First-principles data

Compound & Symmetry & System & Functional & Remark & Result \\
\hline
HfO2 (amorphous, 6.7 surface OH per nm²) & - & F atom (bonded to C) of intact adsorbed CH2F2, coverage 0.84 per nm² & r2SCAN ΔSCF on r2SCAN+rVV10 geometries & not checked against measurements; one small patch, and a learned potential made the glass & core-level F 1s binding-energy shift (relative to F bonded to C in gaseous CH2F2) -1.09 eV; initial-state part of the F 1s shift (relative to F bonded to C in gaseous CH2F2) 0.57 eV; final-state (screening) part of the F 1s shift (relative to F bonded to C in gaseous CH2F2) -1.66 eV \\
bare Al(111) & - & F atom (in F5W; bonded to W; F-W 1.90 Å) of the adsorbed product of the step WF6 → WF5* + F*, coverage 0.91 per nm² & PBEsol ΔSCF on r2SCAN+rVV10 geometries & not checked against measurements; the product may have lower forms & core-level F 1s binding-energy shift (relative to F bonded to W in gaseous WF6, after adding the adsorbate-free surface's work function) -5.91 eV \\
amorphous SiO2 with 2.1 OSiMe3 and 2.1 OH per nm² & - & F atom (in C2HF3O2; bonded to C; one of 3 alike) of reacted CF3COOH (turned into C3H4F3O2 (with CH3 from the slab, on Si)), coverage 0.69 per nm² & PBEsol ΔSCF on r2SCAN+rVV10 geometries & not checked against measurements; one small patch, and a learned potential made the glass; the surface is metastable, as it has a lower form; other products may be lower & core-level F 1s binding-energy shift (relative to F bonded to C in gaseous CF3COOH) -1.63 eV \\
AlN(10-10) with one OH on each surface Al atom and one H on each surface N atom & - & F atom (in F6W; bonded to W; one of 4 alike) of reacted WF6 (turned into F6OW (with O from the slab, on Al)), coverage 1.08 per nm² & PBEsol ΔSCF on r2SCAN+rVV10 geometries & not checked against measurements; the surface is metastable, as it has a lower form; other products may be lower & core-level F 1s binding-energy shift (relative to F bonded to W in gaseous WF6) -3.00 eV \\
bare TiN(100) & - & F atom (bonded to Si, and to Ti of the surface; one of 2 alike) of intact adsorbed SiF2, coverage 0.86 per nm² & r2SCAN ΔSCF on r2SCAN+rVV10 geometries & not checked against measurements & core-level F 1s binding-energy shift (relative to F bonded to Si in gaseous SiF2, after adding the adsorbate-free surface's work function) -4.28 eV; initial-state part of the F 1s shift (relative to F bonded to Si in gaseous SiF2, after adding the adsorbate-free surface's work function) -1.22 eV; final-state (screening) part of the F 1s shift (relative to F bonded to Si in gaseous SiF2, after adding the adsorbate-free surface's work function) -3.06 eV \\
clean GaN(10-10) surface & - & F atom (bonded to Mo, and to Ga of the surface; F-Mo 2.11 Å, F-surface Ga 2.04 Å; one of 2 alike) of intact adsorbed MoF6, coverage 1.01 per nm² & r2SCAN ΔSCF on r2SCAN+rVV10 geometries & not checked against measurements & core-level F 1s binding-energy shift (relative to F bonded to Mo in gaseous MoF6) -3.59 eV; initial-state part of the F 1s shift (relative to F bonded to Mo in gaseous MoF6) -2.01 eV; final-state (screening) part of the F 1s shift (relative to F bonded to Mo in gaseous MoF6) -1.58 eV \\
clean wz-ZnO(10-10) surface & - & F atom (in F5Mo; bonded to Mo; F-Mo 1.83 Å) of reacted MoF6 (split into F5MoO (with O from the slab, on Zn) and F (on Zn)), coverage 0.75 per nm² & r2SCAN ΔSCF on r2SCAN+rVV10 geometries & not checked against measurements; other products may be lower; less sure, as electrons probably drifted into a level that the hole pulls down & core-level F 1s binding-energy shift (relative to F bonded to Mo in gaseous MoF6) -2.14 eV; final-state (screening) part of the F 1s shift (relative to F bonded to Mo in gaseous MoF6) -0.95 eV \\
A-type lanthanum(III) oxide & - & Sr-F pair (Sr_La–F_O), charge 0, on the O site with 6 La at 2.73 Å, atom: F with 5 La at 2.78 to 2.83 Å, 1 Sr at 2.80 Å and 6 O at 3.06 to 3.15 Å, part of the defect & r2SCAN ΔSCF & such values missed their lab check, which had only other elements & core-level F 1s binding-energy shift (relative to F on O's site at charge +1) -0.16 eV; initial-state part of the F 1s shift (relative to F on O's site at charge +1) -0.20 eV; final-state (screening) part of the F 1s shift (relative to F on O's site at charge +1) 0.04 eV \\
uncovered (0001) face of ruthenium & - & F atom (bonded to Ta; F-Ta 1.88 Å) of intact adsorbed TaF5, coverage 0.99 per nm² & r2SCAN ΔSCF on r2SCAN+rVV10 geometries & not checked against measurements; a charge-transfer final state, so the main line may lie higher & core-level F 1s binding-energy shift (relative to F bonded to Ta in gaseous TaF5, a mean over 5 such atoms, after adding the adsorbate-free surface's work function) -4.04 eV; final-state (screening) part of the F 1s shift (relative to F bonded to Ta in gaseous TaF5, a mean over 5 such atoms, after adding the adsorbate-free surface's work function) -2.60 eV \\
bare Mo(110) & - & F atom (bonded to Si, and to Mo of the surface) of intact adsorbed SiMe3F, coverage 0.89 per nm² & RPBE ΔSCF on r2SCAN+rVV10 geometries & not checked against measurements; at best metastable, as a reacted form is lower & core-level F 1s binding-energy shift (relative to F bonded to Si in gaseous SiMe3F, after adding the adsorbate-free surface's work function) -0.82 eV \\
Ge(100)-(2×1), with one OH and one H on each dimer, and every OH on the same side of the row & - & F atom (bonded to Ge of the surface; accepting an H bond from O) of reacted XeF2 (split into Xe (with no bond to the surface) and 2 × F (on Ge)), coverage 0.78 per nm² & r2SCAN ΔSCF on r2SCAN+rVV10 geometries & not checked against measurements; other products may be lower & core-level F 1s binding-energy shift (relative to F bonded to Xe in gaseous XeF2) -2.38 eV; initial-state part of the F 1s shift (relative to F bonded to Xe in gaseous XeF2) -0.56 eV; final-state (screening) part of the F 1s shift (relative to F bonded to Xe in gaseous XeF2) -1.82 eV \\
MgO & Fm-3m & F on O's site next to Ga on Mg's site, charge 0, atom: F with 5 Mg at 1.86 to 2.22 Å, part of the defect & HSE06 ΔSCF on r2SCAN geometries & such values missed their lab check, which had only other elements & core-level F 1s binding-energy shift (relative to F on O's site at charge +1) -1.80 eV \\
uncovered (100) face of copper & - & F atom (bonded to 2 Cu of the surface; one of 2 alike) of reacted XeF2 (split into Xe (on Cu) and 2 × F (on Cu)), coverage 0.99 per nm² & r2SCAN ΔSCF on r2SCAN+rVV10 geometries & not checked against measurements; other products may be lower & core-level F 1s binding-energy shift (relative to F bonded to Xe in gaseous XeF2, after adding the adsorbate-free surface's work function) -3.91 eV; initial-state part of the F 1s shift (relative to F bonded to Xe in gaseous XeF2, after adding the adsorbate-free surface's work function) -1.14 eV; final-state (screening) part of the F 1s shift (relative to F bonded to Xe in gaseous XeF2, after adding the adsorbate-free surface's work function) -2.77 eV \\
cubic calcium difluoride & Fm-3m, No. 225 & F-Y pair (F_i–Y_Ca), charge 0, atom: F with 1 Y at 2.37 Å, 8 F at 2.41 to 2.57 Å and 5 Ca at 2.64 to 2.82 Å, part of the defect & r2SCAN ΔSCF & such values missed their lab check, which had only other elements & core-level F 1s binding-energy shift (relative to the perfect crystal) -1.38 eV; initial-state part of the F 1s shift (relative to the perfect crystal) -1.18 eV; final-state (screening) part of the F 1s shift (relative to the perfect crystal) -0.20 eV \\
pristine α-Al2O3(0001) & - & F atom (bonded to Al of the surface; F-surface Al 1.66 Å) of the adsorbed product of the step WF5* → WF4* + F* (earlier: WF6 dissociates at its bond to F), coverage 0.73 per nm² & HSE06 ΔSCF on r2SCAN+rVV10 geometries & not checked against measurements; the product may have lower forms & core-level F 1s binding-energy shift (relative to F bonded to W in gaseous WF6) -5.04 eV \\
bare (-111) surface of monoclinic ZrO2 & - & F atom (bonded to C, and to Zr of the surface; F-C 1.49 Å, F-surface Zr 2.51 Å) of intact adsorbed hexafluorobutadiene, coverage 0.75 per nm² & HSE06 ΔSCF on r2SCAN+rVV10 geometries & not checked against measurements; at best metastable, as a reacted form is lower & core-level F 1s binding-energy shift (relative to F bonded to C in gaseous C4F6, 1.35 Å from its heavy neighbour) -3.11 eV \\